Calculated properties

[GGA-PBE] rhombohedral ordered In0.8Al0.2P in R3m: hole mass (harmonic mean over directions) = 0.163 m_e
[r2SCAN meta-GGA] tetragonal Ca2InTaO6 in I4/m, with the lattice vectors of Sr2InTaO6 (remark: doubtful): hole mass (harmonic mean over directions) = 8.110 m_e
[GGA-PBEsol] tetragonal YAlGa2N4 in I-4: hole mass (harmonic mean over directions) = 1.734 m_e
[rev-vdW-DF2] trigonal ordered SnZrS0.5Se3.5 in P3m1: hole mass (harmonic mean over directions) = 0.282 m_e
[PBE+U] trigonal ScCuS2 in P3m1: hole mass (harmonic mean over directions) = 0.507 m_e
[GGA-PBE] orthorhombic HfGe2SiO8 in Pmmm, at 7.5 GPa: hole mass (harmonic mean over directions) = 1.762 m_e
[GGA-PBE] monoclinic Cd7SSe2Te4 in Cm (remark: doubtful): hole mass (harmonic mean over directions) = 0.374 m_e
[GGA-PBE] monoclinic ordered LiGa0.5Al0.5O2 in C2/m (remark: doubtful): hole mass (harmonic mean over directions) = 1.196 m_e
[GGA-PBE] trigonal ordered In0.5Al0.5P in P3m1: hole mass (harmonic mean over directions) = 0.273 m_e
[GGA-PBEsol] orthorhombic Al3As2Sb in C2221: hole mass (harmonic mean over directions) = 0.208 m_e, energy relative to the I-4m2 order = -7.056 meV/atom
[GGA-PBE] orthorhombic Ga3P2As in Imm2: hole mass (harmonic mean over directions) = 0.149 m_e
[PBE+D3(BJ)] rhombohedral ordered AlP0.5Sb0.5 in R3m, at 2 GPa: hole mass (harmonic mean over directions) = 0.236 m_e
[GGA-PBE] half-Heusler ZrCoAs: hole mass (harmonic mean over directions) = 1.232 m_e, shear modulus (Hill average) = 81.13 GPa, Young's modulus (Hill average) = 206.6 GPa, elastic constant C11 = 269.9 GPa, elastic constant C12 = 92.52 GPa
[GGA-PBE] tetragonal ordered Hf0.5Zr0.25Ti0.25O2 in I-42m, +0.8% uniaxial strain parallel to [100]: hole mass (harmonic mean over directions) = 1.691 m_e, energy relative to the unstrained cell = 0.355 meV/atom, uniaxial stress, positive in tension = 1.543 GPa
[GGA-PBE] tetragonal FeGa3 in P42/mnm, (001) in-plane biaxial strain of +2%: hole mass (harmonic mean over directions) = 0.911 m_e, energy relative to the unstrained cell = 6.951 meV/atom, mean in-plane stress, positive in tension = 3.370 GPa
[TPSS] Li6O2ClBr in P4/mmm, -1% biaxial strain in the (001) plane (remark: doubtful): hole mass (harmonic mean over directions) = 1.140 m_e
[optB88-vdW] orthorhombic ordered W0.25Mo0.75S2 in Pmm2, (010) in-plane biaxial strain of +2.4%: hole mass (harmonic mean over directions) = 0.603 m_e
[optB88-vdW] monoclinic CuGaSiO4 in Cc: hole mass (harmonic mean over directions) = 3.465 m_e
[rev-vdW-DF2] orthorhombic ordered GeS0.5Se0.5 in Pmn21: hole mass (harmonic mean over directions) = 0.315 m_e
[WC] Tl5Cl4I in P4/mmm: hole mass (harmonic mean over directions) = 0.775 m_e
[GGA-PBE] AgInPCl in P3m1: hole mass (harmonic mean over directions) = 0.199 m_e, shear modulus (Hill average) = 16.75 GPa, Young's modulus (Hill average) = 44.35 GPa, elastic constant C11 = 70.57 GPa, elastic constant C12 = 32.39 GPa
[GGA-PBE] monoclinic InAlO3 in Cm (remark: doubtful): hole mass (harmonic mean over directions) = 2.843 m_e
[DFT-LDA] orthorhombic Sr2HfPbO6 in Amm2: hole mass (harmonic mean over directions) = 1.023 m_e
[optB86b-vdW] chalcopyrite AgInS2 in I-42d: hole mass (harmonic mean over directions) = 0.198 m_e
[SCAN] monoclinic NaHSn2O5 in Cm, with the lattice vectors of NaHZr2O5: hole mass (harmonic mean over directions) = 1.030 m_e
[GGA-PBE] monoclinic ordered LiCl0.75Br0.25 in C2/m, (010) in-plane biaxial strain of +2.4% (remark: doubtful): hole mass (harmonic mean over directions) = 0.993 m_e
[GFN1-xTB (tight binding)] monoclinic ordered Sn0.1Si0.4Ge0.5 in Cm, +1.6% uniaxial strain parallel to [001] (remark: doubtful: the gap is so narrow that the bands may be inverted): hole mass (harmonic mean over directions) = 0.161 m_e
[GGA-PBE] monoclinic TaVO5 in P21/m, +3.38% shear deformation between [010] and [001]: hole mass (harmonic mean over directions) = 2.784 m_e, energy relative to the unstrained cell = 1.003 meV/atom, shear stress = 0.810 GPa
[GGA-PBE] rhombohedral Li4AgCl5 in R-3m, +1% uniaxial strain parallel to [11-20] (remark: doubtful): hole mass (harmonic mean over directions) = 2.834 m_e
[r2SCAN+D3(BJ)-ATM] tetragonal RbTaO3 (remark: doubtful): hole mass (harmonic mean over directions) = 1.471 m_e
[GGA-PBE] tetragonal Cu2CdTiTe4 in I-42m, +1% uniaxial strain parallel to [110] (remark: doubtful: the gap is so narrow that the bands may be inverted): hole mass (harmonic mean over directions) = 0.475 m_e
[rev-vdW-DF2] trigonal ordered WS0.75Se1.25 in P3m1, +2.25% uniaxial strain parallel to [0001]: hole mass (harmonic mean over directions) = 0.986 m_e, energy relative to the unstrained cell = 1.157 meV/atom, uniaxial stress, positive in tension = 0.912 GPa